Simulation summary

Nd3AsSe3 (R3c); DFT (PBEsol) (remark: 4f levels left out); temperature derivative of the energy gap near 300 K at constant lattice parameters -0.209 meV/K; PBEsol high-frequency dielectric constant 13.70; total (electronic + ionic) dielectric constant calculated with PBEsol 26.9; PBEsol mean polar optical phonon energy 22 meV